Computed values

Task: estimate the LAK on r2SCAN+rVV10 geometries result for 2H-MoS2 (P63/mmc) with Zr on 4.17% of the Mo sites (7.7×10²⁰ cm⁻³) (bulk layered crystal, periodic array of neutral dopants, at the undoped r2SCAN+rVV10 lattice, no spin-orbit coupling) (remark: not checked against measurements; its carriers just fill a band of the ordered array, and might be free in a random alloy).
Answer: shift on doping of the lowest level into which the valence band edge splits -0.675 eV, spectral weight of the lowest level into which the valence band edge splits 10 %, shift on doping of the second-lowest level into which the valence band edge splits 0.128 eV and spectral weight of the second-lowest level into which the valence band edge splits 87 %

Task: estimate the HSE06 on r2SCAN geometries result for Si (Fd-3m) with Zn on 3.12% of the Si sites (1.5×10²¹ cm⁻³) (periodic array of neutral dopants, at the undoped r2SCAN lattice, no spin-orbit coupling) (remark: not checked against measurements).
Answer: shift on doping of the lowest level into which the valence band edge splits (minority spin) -0.613 eV, spectral weight of the lowest level into which the valence band edge splits (minority spin) 30 %, shift on doping of the second-lowest level into which the valence band edge splits (minority spin) 0.748 eV and spectral weight of the second-lowest level into which the valence band edge splits (minority spin) 67 %

Q: What does TASK on r2SCAN geometries give for CdTe (F-43m) with Sb on 3.12% of the Te sites (4.5×10²⁰ cm⁻³) (periodic array of neutral dopants, at the undoped r2SCAN+rVV10 lattice, no spin-orbit coupling) (remark: not checked against measurements)?
A: The shift on doping of the lowest level into which the valence band edge splits is -0.341 eV, the spectral weight of the lowest level into which the valence band edge splits is 18 %, the shift on doping of the second-lowest level into which the valence band edge splits is 0.165 eV and the spectral weight of the second-lowest level into which the valence band edge splits is 81 %.

Task: estimate the LAK on r2SCAN geometries result for V-doped 3C-SiC (F-43m) with 6.25% of the Si sites substituted (3.0×10²¹ cm⁻³) (neutral impurities periodically arranged on sites of -42m symmetry, undoped crystal's r2SCAN cell dimensions, no spin-orbit interaction) (remark: not checked against measurements; another form is close in energy, and other methods may prefer it).
Answer: shift on doping of the lowest level into which the valence band edge splits (majority spin) -0.251 eV, spectral weight of the lowest level into which the valence band edge splits (majority spin) 57 %, shift on doping of the second-lowest level into which the valence band edge splits (majority spin) -0.200 eV and spectral weight of the second-lowest level into which the valence band edge splits (majority spin) 30 %

Task: estimate the HSE06 on r2SCAN geometries result for Br-doped InGaZnO4 (R3m, 6.25% of O sites substituted, 3.1×10²¹ cm⁻³) (Ga and Zn in separate layers, periodic neutral dopants, site beside 1 Ga and 3 Zn, undoped r2SCAN lattice, site symmetry 3m, no SOC) (remark: not checked against measurements; the structure may be peculiar to so small a cell).
Answer: shift on doping of the lowest level into which the valence band edge splits -0.386 eV, spectral weight of the lowest level into which the valence band edge splits 12 %, shift on doping of the second-lowest level into which the valence band edge splits -0.276 eV and spectral weight of the second-lowest level into which the valence band edge splits 53 %

Q: What does TASK on r2SCAN geometries give for F-43m AlP containing 3.8×10²⁰ cm⁻³ of Zn_Al defects (1.56% of Al sites) (periodic neutral impurities, r2SCAN lattice of the undoped host, spin-orbit coupling neglected) (remark: not checked against measurements)?
A: The shift on doping of the lowest level into which the valence band edge splits is -0.232 eV, the spectral weight of the lowest level into which the valence band edge splits is 18 %, the shift on doping of the second-lowest level into which the valence band edge splits is 0.104 eV and the spectral weight of the second-lowest level into which the valence band edge splits is 81 %.

Q: What does LAK on r2SCAN geometries give for MgZnO2 (Pmc21) with Hf on 12.5% of the Zn sites (2.6×10²¹ cm⁻³) (ordered alloy, periodic array of neutral dopants, at the undoped r2SCAN lattice, no spin-orbit coupling) (remark: not checked against measurements; the host is distorted throughout the cell)?
A: The shift on doping of the lowest level into which the valence band edge splits is -0.471 eV, the spectral weight of the lowest level into which the valence band edge splits is 16 %, the shift on doping of the second-lowest level into which the valence band edge splits is -0.109 eV and the spectral weight of the second-lowest level into which the valence band edge splits is 48 %.

Task: estimate the LAK on r2SCAN geometries result for Si3Ge (P-4m2) with a substitutional Tl concentration of 7.5×10²⁰/cm³ (6.25% of Ge lattice sites) (ordered-alloy model without spin-orbit coupling, periodic arrangement of neutral dopant atoms, undoped bulk r2SCAN cell dimensions) (remark: not checked against measurements).
Answer: shift on doping of the lowest level into which the valence band edge splits -0.744 eV, spectral weight of the lowest level into which the valence band edge splits 13 %, shift on doping of the second-lowest level into which the valence band edge splits 0.214 eV and spectral weight of the second-lowest level into which the valence band edge splits 84 %

Q: What does LAK on r2SCAN geometries give for Mn-doped Ge (Fd-3m, 6.8×10²⁰ cm⁻³, 1.56 at.% substitutional Mn) (neutral dopants arranged periodically, fixed undoped r2SCAN cell, without spin-orbit interaction, E_c evaluated at L) (remark: not checked against measurements; its carriers are neither clearly free nor bound; the valence band edge is ill-defined)?
A: The shift on doping of the lowest level into which the valence band edge splits (majority spin) is -0.471 eV, the spectral weight of the lowest level into which the valence band edge splits (majority spin) is 37 %, the shift on doping of the second-lowest level into which the valence band edge splits (majority spin) is 0.503 eV and the spectral weight of the second-lowest level into which the valence band edge splits (majority spin) is 60 %.

Q: What does LAK on r2SCAN geometries give for hexagonal GaN (P63mc) in which Hf substitutes for 1.39% of the Ga (dopant concentration 6.1×10²⁰ cm⁻³) (periodic neutral impurities, r2SCAN lattice of the undoped host, spin-orbit coupling neglected) (remark: not checked against measurements)?
A: The shift on doping of the lowest level into which the valence band edge splits is -0.373 eV, the spectral weight of the lowest level into which the valence band edge splits is 8 %, the shift on doping of the second-lowest level into which the valence band edge splits is -0.015 eV and the spectral weight of the second-lowest level into which the valence band edge splits is 89 %.

Q: What does TASK on r2SCAN geometries give for F-43m GaP containing 7.7×10²⁰ cm⁻³ of Cd_Ga defects (3.12% of Ga sites) (periodic neutral impurities, r2SCAN lattice of the undoped host, spin-orbit coupling neglected) (remark: not checked against measurements)?
A: The shift on doping of the lowest level into which the valence band edge splits is -0.708 eV, the spectral weight of the lowest level into which the valence band edge splits is 7 %, the shift on doping of the second-lowest level into which the valence band edge splits is 0.139 eV and the spectral weight of the second-lowest level into which the valence band edge splits is 91 %.

Task: estimate the HSE06 on r2SCAN geometries result for 3C-SiC (F-43m) with Cd on 3.12% of the Si sites (1.5×10²¹ cm⁻³) (periodic array of neutral dopants, at the undoped r2SCAN lattice, no spin-orbit coupling) (remark: not checked against measurements; the valence band edge is ill-defined).
Answer: shift on doping of the lowest level into which the valence band edge splits (majority spin) -0.415 eV, spectral weight of the lowest level into which the valence band edge splits (majority spin) 39 %, shift on doping of the second-lowest level into which the valence band edge splits (majority spin) 0.224 eV and spectral weight of the second-lowest level into which the valence band edge splits (majority spin) 56 %

Task: estimate the TASK on r2SCAN geometries result for Zn2SnO4 (P4122) with 25% of the Sn sites occupied by Mo (3.1×10²¹ cm⁻³) (periodic neutral impurities, r2SCAN lattice of the undoped host, spin-orbit coupling neglected) (remark: not checked against measurements).
Answer: shift on doping of the lowest level into which the valence band edge splits (majority spin) -0.205 eV, spectral weight of the lowest level into which the valence band edge splits (majority spin) 20 %, shift on doping of the second-lowest level into which the valence band edge splits (majority spin) 0.024 eV and spectral weight of the second-lowest level into which the valence band edge splits (majority spin) 72 %

Q: What does r²SCAN give for substitutionally Al-doped MgZnO2 (Pmc21), Al_Mg on 3.12% of the Mg sites, 6.6×10²⁰ cm⁻³ (ordered-alloy model without spin-orbit coupling, periodic arrangement of neutral dopant atoms, undoped bulk r2SCAN cell dimensions) (remark: not checked against measurements)?
A: The shift on doping of the lowest level into which the valence band edge splits is -0.054 eV, the spectral weight of the lowest level into which the valence band edge splits is 27 %, the shift on doping of the second-lowest level into which the valence band edge splits is 0.015 eV and the spectral weight of the second-lowest level into which the valence band edge splits is 64 %.

Task: estimate the TASK on r2SCAN geometries result for 3C-SiC (space group F-43m) doped with 3.0×10²¹ cm⁻³ Pb occupying 6.25% of the C sites (periodic neutral impurities, r2SCAN lattice of the undoped host, spin-orbit coupling neglected) (remark: not checked against measurements; the doped cell is a semimetal; the valence band edge is ill-defined).
Answer: shift on doping of the lowest level into which the valence band edge splits -0.636 eV, spectral weight of the lowest level into which the valence band edge splits 60 %, shift on doping of the second-lowest level into which the valence band edge splits 1.502 eV and spectral weight of the second-lowest level into which the valence band edge splits 32 %

Q: What does LAK on r2SCAN geometries give for In2O3 (Ia-3) doped with bromine to 9.5×10²⁰ cm⁻³ (2.08% of the oxygen sites) (periodic neutral impurities, r2SCAN lattice of the undoped host, spin-orbit coupling neglected) (remark: not checked against measurements)?
A: The shift on doping of the lowest level into which the valence band edge splits is -0.116 eV, the spectral weight of the lowest level into which the valence band edge splits is 9 %, the shift on doping of the second-lowest level into which the valence band edge splits is -0.022 eV, the spectral weight of the second-lowest level into which the valence band edge splits is 74 %, the shift on doping of the third-lowest level into which the valence band edge splits is 0.065 eV and the spectral weight of the third-lowest level into which the valence band edge splits is 9 %.

Q: What does r²SCAN give for Si3Ge (P-4m2) with a substitutional Mg concentration of 7.5×10²⁰/cm³ (2.08% of Si lattice sites) (ordered (non-random) alloy, ordered array of neutral dopants, site adjacent to 2 Si and 2 Ge atoms, undoped-host r2SCAN cell, site point group C2v, SOC off) (remark: not checked against measurements; its carriers are neither clearly free nor bound; the valence band edge is ill-defined)?
A: The shift on doping of the lowest level into which the valence band edge splits is -0.651 eV, the spectral weight of the lowest level into which the valence band edge splits is 10 %, the shift on doping of the second-lowest level into which the valence band edge splits is -0.586 eV, the spectral weight of the second-lowest level into which the valence band edge splits is 11 %, the shift on doping of the third-lowest level into which the valence band edge splits is 0.259 eV and the spectral weight of the third-lowest level into which the valence band edge splits is 76 %.

Task: estimate the LAK on r2SCAN geometries result for F-43m AlP containing 3.8×10²⁰ cm⁻³ of Mg_Al defects (1.56% of Al sites) (periodic neutral impurities, r2SCAN lattice of the undoped host, spin-orbit coupling neglected) (remark: not checked against measurements).
Answer: shift on doping of the lowest level into which the valence band edge splits -0.207 eV, spectral weight of the lowest level into which the valence band edge splits 17 %, shift on doping of the second-lowest level into which the valence band edge splits 0.072 eV and spectral weight of the second-lowest level into which the valence band edge splits 82 %

Q: What does r²SCAN give for Zn2SnO4 (P4122) with 3.12% of the O sites occupied by Cl (1.5×10²¹ cm⁻³) (periodic neutral doping, mixed 3 Zn / 1 Sn neighbour shell, cell fixed at the r2SCAN lattice of the undoped host, site symmetry 1, no SOC) (remark: not checked against measurements)?
A: The shift on doping of the lowest level into which the valence band edge splits is -0.140 eV, the spectral weight of the lowest level into which the valence band edge splits is 18 %, the shift on doping of the second-lowest level into which the valence band edge splits is -0.059 eV, the spectral weight of the second-lowest level into which the valence band edge splits is 39 %, the shift on doping of the third-lowest level into which the valence band edge splits is 0.018 eV and the spectral weight of the third-lowest level into which the valence band edge splits is 33 %.